gaseous SbCl3(NHMe2)⁻, doublet, anion of: trichloro(dimethylamine)antimony | ωB97X-D3(BJ) | Hirshfeld charge on the Sb atom: 0.27 e | least positive Hirshfeld charge on one Cl atom: -0.49 e | most positive Hirshfeld charge on one Cl atom: -0.40 e | Hirshfeld charge on the dimethylamine ligand: 0.03 e | Hirshfeld spin population on the Sb atom: 0.80 | lowest Hirshfeld spin population on one Cl atom: 0.05